First-principles data

Q: What does r2SCAN+rVV10 on rescaled rev-vdW-DF2 geometries give for Zn in place of one Si atom 0.6 Å below the Si-terminated hexagonal MoSi2(10-11) surface (remark: the same calculation in rev-vdW-DF2 missed its lab check on pure metals)?
A: The substitution energy (Zn taken from solid Zn, Si returned to solid Si) is 0.46 eV and the segregation energy (from the like site 4.5 Å deep, negative if this site is favored) is -0.45 eV.

Q: What does rev-vdW-DF2 give for Sc-terminated ScSi(010) with one Si atom 2.1 Å below the surface replaced by Ti (axes c < a < b, Ti relaxes off the site) (remark: this method missed its lab check on pure metals; a host atom moved far off its site)?
A: The substitution energy (Ti taken from solid Ti, Si returned to solid Si) is 2.94 eV.

Task: estimate the rev-vdW-DF2 result for substitutional Hf at a site 4.4 Å below the Ir(111) surface (remark: this method missed its lab check on pure metals).
Answer: substitution energy (Hf taken from solid Hf, Ir returned to solid Ir) -2.48 eV

Q: What does r2SCAN+rVV10 on rescaled rev-vdW-DF2 geometries give for Sb in place of one Sc atom 0.2 Å below the Al/Sc-terminated Al3Sc(111) surface (Sb relaxes off the site) (remark: the same calculation in rev-vdW-DF2 missed its lab check on pure metals)?
A: The substitution energy (Sb taken from gaseous SbH3 minus 3/2 H2, Sc returned to solid Sc) is 0.25 eV and the segregation energy (from the like site 4.9 Å deep, negative if this site is favored) is -2.51 eV.

Q: What does BEEF-vdW on rescaled rev-vdW-DF2 geometries give for a single N-for-Si substitution 2.5 Å under the mixed Ni–Si termination of NiSi(111) (lattice parameters b < a < c) (remark: the same calculation in rev-vdW-DF2 missed its lab check on pure metals; metastable, as the impurity lies lower away from the site)?
A: The substitution energy (N taken from gaseous NH3 minus 3/2 H2, Si returned to solid Si) is 3.71 eV and the segregation energy (from the like site 4.9 Å deep, negative if this site is favored) is -0.07 eV.

Task: estimate the RPBE on rescaled rev-vdW-DF2 geometries result for a substitutional Cl atom in the topmost atomic layer of the stepped Rh(211) surface (Cl does not stay on-site when relaxed) (remark: the same calculation in rev-vdW-DF2 missed its lab check on pure metals).
Answer: substitution energy (Cl taken from gaseous HCl minus ½ H2, Rh returned to solid Rh) -0.75 eV and segregation energy (from the like site 4.5 Å deep, negative if this site is favored) -4.72 eV

Task: estimate the RPBE on rescaled rev-vdW-DF2 geometries result for a substitutional As atom in the topmost atomic layer of the stepped Mo(321) surface (remark: the same calculation in rev-vdW-DF2 missed its lab check on pure metals).
Answer: substitution energy (As taken from gaseous AsH3 minus 3/2 H2, Mo returned to solid Mo) -2.76 eV and segregation energy (from the like site 4.0 Å deep, negative if this site is favored) -2.96 eV

Q: What does rev-vdW-DF2 give for Cu in place of one Al atom in the top plane of the Al/Ni-terminated NiAl(110) surface (remark: this method missed its lab check on pure metals)?
A: The substitution energy (Cu taken from solid Cu, Al returned to solid Al) is 1.33 eV and the segregation energy (from the like site 4.2 Å deep, negative if this site is favored) is 0.25 eV.

Q: What does RPBE on rescaled rev-vdW-DF2 geometries give for one Al atom replacing one Si atom 3.1 Å under the Si-terminated (011) face of PtSi (lattice parameters b < a < c) (remark: the same calculation in rev-vdW-DF2 missed its lab check on pure metals)?
A: The substitution energy (Al taken from solid Al, Si returned to solid Si) is -0.87 eV and the segregation energy (from the like site 5.1 Å deep, negative if this site is favored) is -0.07 eV.

Task: estimate the RPBE on rescaled rev-vdW-DF2 geometries result for Cl in place of one Ru atom 1.3 Å below the Al-terminated RuAl(100) surface (remark: the same calculation in rev-vdW-DF2 missed its lab check on pure metals; metastable, as the impurity lies over 1 eV lower away from the site).
Answer: substitution energy (Cl taken from gaseous HCl minus ½ H2, Ru returned to solid Ru) 4.40 eV and segregation energy (from the like site 4.3 Å deep, negative if this site is favored) 0.51 eV

Task: estimate the rev-vdW-DF2 result for Si-terminated Mo3Si(110) with one Mo atom 4.1 Å below the surface replaced by Sn (remark: this method missed its lab check on pure metals).
Answer: substitution energy (Sn taken from solid α-Sn, Mo returned to solid Mo) 2.85 eV

Q: What does r2SCAN+rVV10 on rescaled rev-vdW-DF2 geometries give for one Ta atom replacing one Si atom 4.1 Å under the Si-terminated (10-12) face of NbSi2 (remark: the same calculation in rev-vdW-DF2 missed its lab check on pure metals)?
A: The substitution energy (Ta taken from solid Ta, Si returned to solid Si) is 1.83 eV.

Task: estimate the BEEF-vdW on rescaled rev-vdW-DF2 geometries result for substitutional Zn at a site 1.2 Å below the Cu(110) surface (remark: the same calculation in rev-vdW-DF2 missed its lab check on pure metals).
Answer: substitution energy (Zn taken from solid Zn, Cu returned to solid Cu) -0.28 eV and segregation energy (from the like site 3.7 Å deep, negative if this site is favored) -0.07 eV

Q: What does rev-vdW-DF2 give for Zr in place of one Ru atom in the top plane of the Ru(0001) surface (remark: this method missed its lab check on pure metals)?
A: The substitution energy (Zr taken from solid Zr, Ru returned to solid Ru) is -1.61 eV and the segregation energy (from the like site 4.2 Å deep, negative if this site is favored) is -1.37 eV.

Task: estimate the rev-vdW-DF2 result for Mg in place of one Al atom in the top plane of the Al/Co-terminated CoAl(110) surface (remark: this method missed its lab check on pure metals).
Answer: substitution energy (Mg taken from solid Mg, Al returned to solid Al) 0.91 eV and segregation energy (from the like site 4.1 Å deep, negative if this site is favored) -0.57 eV

Task: estimate the RPBE on rescaled rev-vdW-DF2 geometries result for Ti in place of one Ta atom 1.3 Å below the Al-terminated Al3Ta(110) surface (remark: the same calculation in rev-vdW-DF2 missed its lab check on pure metals).
Answer: substitution energy (Ti taken from solid Ti, Ta returned to solid Ta) -0.36 eV and segregation energy (from the like site 4.0 Å deep, negative if this site is favored) -0.07 eV